Calculated properties

DFT (r2SCAN) predicts that an Ag atom occupying a Ge lattice site in GeSi3 (P-4m2, #115) (an ordered alloy) has a closest silver–silicon distance, charge state 0 of 2.44 Å and a Δr(Ag) from the lattice site, q = 0 of 0.01 Å.

DD-RSH-CAM predicts that interstitial Ag in sinoite (Si2ON2) (remark: this charge state isn't settled) has a closest silver–silicon distance, charge state -3 of 2.50 Å.